Computed values

crystal	case	theory	remark	result
a-SiO₂ with an OH site density of 4.1 sites/nm²	reaction O-H* + AlH3(NMe3) → O-AlH2(NMe3)* + H2 (AlH3(NMe3) = trihydrido(trimethylamine)aluminium), 1.45 nm² cell	r2SCAN+rVV10	one patch of a glass that a learned potential made; the slab has a lower form	q_B(reacting O, TS) from Bader charge analysis -1.55 e; q_B(reacting Al, TS) from Bader charge analysis 2.40 e
a-Al₂O₃ with an OH site density of 7.2 sites/nm²	reaction O-[C5H10F3Si]* + MoO2Cl2 → O-MoO2Cl* + [C5H10F3Si]Cl at a full inhibitor layer of (dimethylamino)dimethyl(3,3,3-trifluoropropyl)silane (bound by SiMe2(C2H4CF3)(NMe2) + H* → SiC5H10F3* + C2H7N; 1.8 per nm²), less one molecule per cell,, 1.11 nm² cell	r2SCAN+rVV10	one patch of a glass that a learned potential made; the slab has a lower form	q_B(reacting O, TS) from Bader charge analysis -1.44 e; q_B(reacting Si, TS) from Bader charge analysis 2.92 e; q_B(reacting Mo, TS) from Bader charge analysis 2.59 e; q_B(reacting Cl, TS) from Bader charge analysis -0.65 e
amorphous HfO2 with 6.7 OH per nm²	reaction [C8H17O3P]* + HfCl4 → Cl* + [C8H17O3P]HfCl3* at a full inhibitor layer of octylphosphonic acid (bound by OctPO3H2 + OH* → PC8H17O3* + H* + H2O; 5.0 per nm²), 1.19 nm² cell	r2SCAN+rVV10	one patch of a glass that a learned potential made; the reference layer relaxed to a lower form	q_B(reacting O, TS) from Bader charge analysis -1.52 e; q_B(reacting Cl, TS) from Bader charge analysis -0.68 e
amorphous MoO3 with 4.1 OH per nm² (a model of molybdenum's native oxide)	reaction C6H11* + H2 → C6H12 + H* at a full inhibitor layer of 3-hexyne (bound by hexyne + H* → C6H11*; 2.7 per nm²), 1.46 nm² cell	r2SCAN+rVV10	one patch of a glass that a learned potential made	q_B(reacting O, TS) from Bader charge analysis -0.84 e; q_B(reacting C, TS) from Bader charge analysis -0.37 e
native oxide of Co metal (wurtzite CoO(0001) model, 5.7 bridging OH groups per nm²)	reaction Ru(tmm)(CO)3 → C7H5O3Ru* + H* (by C-H scission; Ru(tmm)(CO)3 = tricarbonyl(trimethylenemethane)ruthenium) at a full inhibitor layer of ethanol (bound by EtOH + OH* → C2H5O* + H2O; 5.7 per nm²), 1.40 nm² cell	r2SCAN+rVV10	an unconfirmed saddle; the inhibitors move aside, over an unknown barrier	q_B(reacting O, TS) from Bader charge analysis -1.28 e; q_B(reacting Co, TS) from Bader charge analysis 1.15 e; q_B(reacting C, TS) from Bader charge analysis -0.53 e; q_B(reacting H, TS) from Bader charge analysis 0.48 e
model Ru native oxide: disordered RuO₂ overlayer on Ru(0001), 3.8 OH per nm²	reaction O-H* + HfCp2Cl2 → O-Hf(C5H5)2Cl* + HCl (HfCp2Cl2 = dichlorobis(cyclopentadienyl)hafnium), 1.57 nm² cell	r2SCAN+rVV10	one patch of a glass that a learned potential made	q_B(reacting O, TS) from Bader charge analysis -1.13 e; q_B(reacting H, TS) from Bader charge analysis 0.47 e; q_B(reacting Hf, TS) from Bader charge analysis 2.31 e; q_B(reacting Cl, TS) from Bader charge analysis -0.57 e
pristine TiN(100)	reaction [C6H6O3P]* + Ru(tmm)(CO)3 → [C6H6O3P]Ru(tmm)(CO)2* + CO (Ru(tmm)(CO)3 = tricarbonyl(trimethylenemethane)ruthenium) at a full inhibitor layer of phenylphosphonic acid (bound by PhPO3H2 → PC6H6O3* + ½ H2; 4.5 per nm²), less one molecule per cell,, 1.78 nm² cell	r2SCAN+rVV10	-	q_B(reacting O, TS) from Bader charge analysis -1.47 e; q_B(reacting Ru, TS) from Bader charge analysis 0.89 e; q_B(reacting C, TS) from Bader charge analysis 1.14 e
a-Ta₂O₅ with an OH site density of 4.7 sites/nm²	reaction Ru(PhEt)(Et-chd) → RuC8H12* + C8H10* (and then C8H10 leaves to the gas; Ru(PhEt)(Et-chd) = (1-ethyl-1,4-cyclohexadiene)(ethylbenzene)ruthenium), 1.27 nm² cell	r2SCAN+rVV10	crowded by its periodic images; one patch of a glass that a learned potential made; the saddle may be that of another motion; the slab has a lower form	q_B(reacting O, TS) from Bader charge analysis -1.21 e; q_B(reacting Ru, TS) from Bader charge analysis 0.46 e
bare Ru(0001)	reaction C3H7O* + H2 → iPrOH + H* at a full inhibitor layer of isopropanol (bound by iPrOH → C3H7O* + ½ H2; 3.8 per nm²), 1.57 nm² cell	r2SCAN+rVV10	-	q_B(reacting O, TS) from Bader charge analysis -1.10 e
hexagonal-phase La₂O₃(0001) hydroxylated to 10.0 OH groups/nm²	reaction O-H* + Hf(NMe2)4 → O-Hf(NMe2)3* + HNMe2 (Hf(NMe2)4 = tetrakis(dimethylamido)hafnium), 1.20 nm² cell	r2SCAN+rVV10	other bonds change too; the slab has a lower form; the surface has many forms, and lower ones may exist	q_B(reacting O, TS) from Bader charge analysis -1.35 e; q_B(reacting H, TS) from Bader charge analysis 0.55 e; q_B(reacting Hf, TS) from Bader charge analysis 2.56 e; q_B(reacting N, TS) from Bader charge analysis -1.22 e